Computed values

formula; system; functional; remark; N-N bond length [Å]; highest harmonic wavenumber of the defect's atoms, with the host held [cm-1]; mean Bader charge of that N [e]
an interstitial N2 molecule in amorphous In-Ga oxide (In:Ga = 2:1); charge 0, as an N2 molecule, with N bonded to no metal, and N bonded to no metal; DFT-r2SCAN; a learned potential made the glass; 1.093; 2389; -0.05
amorphous In-Zn-O (In:Zn = 2:1) containing one interstitial N2 molecule; 0 charge state, N2 molecule, neither N coordinated to a metal cation; DFT-r2SCAN; a learned potential made the glass; 1.095; 2364; -0.05
an interstitial N2 molecule in amorphous In-Ga oxide (In:Ga = 1:2); charge 0, as an N2 molecule, with N bonded to no metal, and N bonded to no metal; DFT-r2SCAN; a learned potential made the glass; 1.096; 2369; -0.05
amorphous In-Zn-O (In:Zn = 1:1) containing one interstitial N2 molecule; charge 0, as an N2 molecule, with N bonded to In at 2.41 Å, and N bonded to no metal; DFT-r2SCAN; a learned potential made the glass; 1.101; 2298; -0.08
amorphous In-Zn-O (In:Zn = 1:2) containing one interstitial N2 molecule; charge 0, as an N2 molecule, with N bonded to no metal, and N bonded to Zn at 2.29 Å; DFT-r2SCAN; a learned potential made the glass; 1.101; 2286; -0.10
interstitial N2 in a-InGaZnO4 (cooling rate 270 K/ps); charge 0, as an N2 molecule, with N bonded to In at 2.62 Å, and N bonded to no metal; DFT-r2SCAN; a learned potential made the glass; 1.094; 2385; -0.02
an interstitial N2 molecule in amorphous In-Ga-Zn oxide (In:Ga:Zn = 4:1:1); charge 0, as an N2 molecule, with N bonded to no metal, and N bonded to no metal; DFT-r2SCAN; a learned potential made the glass; 1.097; 2360; -0.05